According to GGA-PBE, a neutral B interstitial in ZrNbN2 (P-6m2) (36-atom cell, from the pure elements) has a ΔEf of 3.51 eV.
According to PBE+D3, a neutral S self-interstitial (S_{i}) in ordered GaTe0.25Se0.5S0.25 (No. 156) (32-atom simulation cell, with respect to the elemental phases) (remark: doubtful: it includes the strain energy of another functional's geometry) has a ΔEf of 0.70 eV.
At the r2SCAN+D4 level, a neutral S vacancy in Sb2SSeI2 (Pmn21) (24-atom cell, from the pure elements) (remark: doubtful: it includes the strain energy of another functional's geometry) shows a ΔEf of 1.48 eV.
According to vdW-DF2, a neutral F interstitial in WZrSb2Cl2 (P-6m2) (24-atom cell, from the pure elements) (remark: doubtful: it includes the strain energy of another functional's geometry) has a ΔEf of -2.41 eV.
According to GGA-PBE, a neutral Tl vacancy in Pt5TlSi (P4/mmm) (under +2.25% of biaxial strain in the (001) plane (on the ordered crystal's own axes), 28-atom cell, from the pure elements) (remark: doubtful: it includes the strain energy of another functional's geometry) has a ΔEf of 1.64 eV.
At the GGA-PBE level, the neutral C vacancy (V_{C}) in C1 Mg3 Te1 (No. 221) (40-atom simulation cell, with respect to the elemental phases) (remark: doubtful: it includes the strain energy of another functional's geometry) shows a ΔEf of 1.55 eV.
At the GGA-PBEsol level, a neutral O interstitial in NaCrO2 (C2/m) (32-atom cell, from the pure elements) shows a ΔEf of 1.97 eV.
At the GGA-PBE level, a neutral Se-on-Cd antisite defect (Se_{Cd}) in Cd1 Pd5 Se1 (No. 123) (28-atom simulation cell, with respect to the elemental phases) shows a ΔEf of 1.59 eV.
At the BLYP+D3(BJ) level, a neutral Bi-on-Sb antisite defect (Bi_{Sb}) in ordered BiSbSe1.5Te1.5 (No. 2) (30-atom simulation cell, with respect to the elemental phases) (remark: doubtful: it includes the strain energy of another functional's geometry) shows a ΔEf of -0.24 eV.
At the AM05 level, the neutral Te vacancy (V_{Te}) (next to 1 Mo and 2 Re) in Mo1 Re1 S2 Te2 (No. 44) (24-atom simulation cell, with respect to the elemental phases) (remark: doubtful: it includes the strain energy of another functional's geometry) shows a ΔEf of 2.43 eV.
At the MACE-MPA-0 (machine-learned potential) level, the neutral Si vacancy (V_{Si}) in ordered CoGe0.25Si0.75 (No. 146) (32-atom simulation cell, with respect to the elemental phases) shows a ΔEf of 1.77 eV.
At the r²SCAN level, a neutral Ta-on-Mo antisite defect (Ta_{Mo}) in Mo1 S4 Ta1 (No. 187) (24-atom simulation cell, with respect to the elemental phases) (remark: doubtful: it includes the strain energy of another functional's geometry) shows a ΔEf of -0.62 eV.